{"compound": "Cu2CdGeTe3Se", "space_group": "Cm", "method": "r2SCAN+rVV10", "NN Cu–Se separation [Å]": 2.40, "NN Ge–Se separation [Å]": 2.43, "NN Cu–Te separation [Å]": 2.55, "NN Cd–Se separation [Å]": 2.67}
{"compound": "MgZn3C4O12", "space_group": "R-3, no. 148", "system": "for T = 600 K", "method": "r2SCAN", "lattice thermal conductivity [W m⁻¹ K⁻¹]": 2.7, "isotope-pure lattice thermal conductivity (LTC) [W m⁻¹ K⁻¹]": 2.8, "κL at 100 nm grain size [W m⁻¹ K⁻¹]": 2.5, "phononic thermal diffusivity [mm²/s]": 0.75, "volumetric heat capacity at constant volume [MJ/(m³ K)]": 3.66, "heat-capacity-weighted mean anharmonic linewidth relative to frequency (%)": 4.2}
{"compound": "Sr2GaNbO6", "space_group": "I4/m", "method": "r2SCAN", "phonon contribution to the Helmholtz free energy (T = 50 K) [meV per atom]": 59, "phonon contribution to the Helmholtz free energy (T = 100 K) [meV per atom]": 58, "phonon contribution to the Helmholtz free energy (T = 200 K) [meV per atom]": 47, "phonon contribution to the Helmholtz free energy (T = 298 K) [meV per atom]": 28, "phonon contribution to the Helmholtz free energy (T = 600 K) [meV per atom]": -67, "phonon contribution to the Helmholtz free energy (T = 1000 K) [meV per atom]": -249}
{"compound": "BiAg2O3", "space_group": "Pnn2, no. 34", "method": "r2SCAN", "phonon contribution to the Helmholtz free energy (T = 50 K) [meV per atom]": 41, "phonon contribution to the Helmholtz free energy (T = 100 K) [meV per atom]": 35, "phonon contribution to the Helmholtz free energy (T = 200 K) [meV per atom]": 15, "phonon contribution to the Helmholtz free energy (T = 298 K) [meV per atom]": -15, "phonon contribution to the Helmholtz free energy (T = 600 K) [meV per atom]": -147, "phonon contribution to the Helmholtz free energy (T = 1000 K) [meV per atom]": -380}